HfZrVN2 [Cm]
functional: PBEsol+DMFT
maximum dynamically screened moment of a d shell in the paramagnetic state: 0.261 Bohr magnetons
largest instantaneous d-shell moment m_inst: 1.803 Bohr magnetons
ratio of the quasiparticle effective mass to the band mass: 1.227

tetragonal Br4I2NbRb2 [I4/mmm]
functional: PBEsol+DMFT
maximum dynamically screened moment of a d shell in the paramagnetic state: 0.951 Bohr magnetons
largest instantaneous d-shell moment m_inst: 1.698 Bohr magnetons

Mn3Si [Pm-3n], at 2 GPa
functional: PBEsol+DMFT
maximum dynamically screened moment of a d shell in the paramagnetic state: 0.706 Bohr magnetons
largest instantaneous d-shell moment m_inst: 2.057 Bohr magnetons
ratio of the quasiparticle effective mass to the band mass: 1.806

cubic In12Mn [Im-3]
functional: PBEsol+DMFT
maximum dynamically screened moment of a d shell in the paramagnetic state: 3.676 Bohr magnetons
largest instantaneous d-shell moment m_inst: 3.789 Bohr magnetons

tetragonal Au3CoZr2 [P4mm], cell parameters taken from Zr2PdAu3
functional: PBEsol+DMFT
maximum dynamically screened moment of a d shell in the paramagnetic state: 0.709 Bohr magnetons
largest instantaneous d-shell moment m_inst: 1.529 Bohr magnetons
ratio of the quasiparticle effective mass to the band mass: 2.179

rhombohedral Al3CrNi2O8 [R-3m]
functional: PBEsol+DMFT
maximum dynamically screened moment of a d shell in the paramagnetic state: 2.974 Bohr magnetons
largest instantaneous d-shell moment m_inst: 3.124 Bohr magnetons

trigonal C4Mo2TaV3 [P-3m1]
functional: PBEsol+DMFT
maximum dynamically screened moment of a d shell in the paramagnetic state: 0.203 Bohr magnetons
largest instantaneous d-shell moment m_inst: 1.779 Bohr magnetons
ratio of the quasiparticle effective mass to the band mass: 1.180

monoclinic Mo3Ti4 [Cm]
functional: PBEsol+DMFT
maximum dynamically screened moment of a d shell in the paramagnetic state: 0.183 Bohr magnetons
largest instantaneous d-shell moment m_inst: 1.756 Bohr magnetons
ratio of the quasiparticle effective mass to the band mass: 1.161

tetragonal BaGe2Mn2 [I4/mmm], (001) biaxial strain, ε = +2%
functional: PBEsol+DMFT
maximum dynamically screened moment of a d shell in the paramagnetic state: 2.566 Bohr magnetons
largest instantaneous d-shell moment m_inst: 3.012 Bohr magnetons

rhombohedral GaMn3Zr2 [R-3m], at 5 GPa
functional: PBEsol+DMFT
maximum dynamically screened moment of a d shell in the paramagnetic state: 0.750 Bohr magnetons
largest instantaneous d-shell moment m_inst: 2.162 Bohr magnetons
ratio of the quasiparticle effective mass to the band mass: 1.700

CoAu3Al4 [P-3m1], on the lattice of CoAu3Sn4
functional: PBEsol+DMFT
maximum dynamically screened moment of a d shell in the paramagnetic state: 0.251 Bohr magnetons
largest instantaneous d-shell moment m_inst: 1.399 Bohr magnetons
ratio of the quasiparticle effective mass to the band mass: 1.187

monoclinic F2HgMn [C2/m], (001) biaxial strain, ε = +2%
functional: PBEsol+DMFT
maximum dynamically screened moment of a d shell in the paramagnetic state: 4.925 Bohr magnetons
largest instantaneous d-shell moment m_inst: 4.933 Bohr magnetons

tetragonal AlCo5Cu [I4mm]
functional: PBEsol+DMFT
maximum dynamically screened moment of a d shell in the paramagnetic state: 0.941 Bohr magnetons
largest instantaneous d-shell moment m_inst: 1.647 Bohr magnetons
ratio of the quasiparticle effective mass to the band mass: 2.309

tetragonal PdTi [P4/nmm], cell parameters taken from TiAg
functional: PBEsol+DMFT
maximum dynamically screened moment of a d shell in the paramagnetic state: 0.208 Bohr magnetons
largest instantaneous d-shell moment m_inst: 1.654 Bohr magnetons
ratio of the quasiparticle effective mass to the band mass: 1.199

Cs2NiH5 [P4/mmm]
functional: PBEsol+DMFT
maximum dynamically screened moment of a d shell in the paramagnetic state: 0.023 Bohr magnetons
largest instantaneous d-shell moment m_inst: 0.932 Bohr magnetons
ratio of the quasiparticle effective mass to the band mass: 1.049

triclinic Co3Mn2Pt3ReV3 [P-1], (100) biaxial strain, ε = +0.75%
functional: PBEsol+DMFT
maximum dynamically screened moment of a d shell in the paramagnetic state: 1.926 Bohr magnetons
largest instantaneous d-shell moment m_inst: 2.679 Bohr magnetons

cubic Fe2SnZr [Fm-3m], cell parameters taken from ZrRu2Sn
functional: PBEsol+DMFT
maximum dynamically screened moment of a d shell in the paramagnetic state: 0.754 Bohr magnetons
largest instantaneous d-shell moment m_inst: 1.907 Bohr magnetons
ratio of the quasiparticle effective mass to the band mass: 2.383

orthorhombic Al5Pt3Ti [Imm2]
functional: PBEsol+DMFT
maximum dynamically screened moment of a d shell in the paramagnetic state: 0.204 Bohr magnetons
largest instantaneous d-shell moment m_inst: 1.587 Bohr magnetons
ratio of the quasiparticle effective mass to the band mass: 1.086

tetragonal Al2CoFeIr2Sc2 [P-4m2]
functional: PBEsol+DMFT
maximum dynamically screened moment of a d shell in the paramagnetic state: 0.949 Bohr magnetons
largest instantaneous d-shell moment m_inst: 1.866 Bohr magnetons
ratio of the quasiparticle effective mass to the band mass: 1.671

orthorhombic IrSbTa5V [Pmm2]
functional: PBEsol+DMFT
maximum dynamically screened moment of a d shell in the paramagnetic state: 0.512 Bohr magnetons
largest instantaneous d-shell moment m_inst: 1.942 Bohr magnetons
ratio of the quasiparticle effective mass to the band mass: 1.152

TaCo4Al5 [P4/mmm]
functional: PBEsol+DMFT
maximum dynamically screened moment of a d shell in the paramagnetic state: 0.186 Bohr magnetons
largest instantaneous d-shell moment m_inst: 1.324 Bohr magnetons
ratio of the quasiparticle effective mass to the band mass: 1.337

tetragonal FeGeY [P4/nmm]
functional: PBEsol+DMFT
maximum dynamically screened moment of a d shell in the paramagnetic state: 0.459 Bohr magnetons
largest instantaneous d-shell moment m_inst: 1.795 Bohr magnetons
ratio of the quasiparticle effective mass to the band mass: 1.403

tetragonal Ca2Ni2O5 [P4/mmm], (110) biaxial strain, ε = +2.4%
functional: PBEsol+DMFT
maximum dynamically screened moment of a d shell in the paramagnetic state: 0.540 Bohr magnetons
largest instantaneous d-shell moment m_inst: 1.359 Bohr magnetons

D022 niobium trialuminide, (110) biaxial strain, ε = -1%
functional: PBEsol+DMFT
maximum dynamically screened moment of a d shell in the paramagnetic state: 0.071 Bohr magnetons
largest instantaneous d-shell moment m_inst: 1.697 Bohr magnetons
ratio of the quasiparticle effective mass to the band mass: 1.089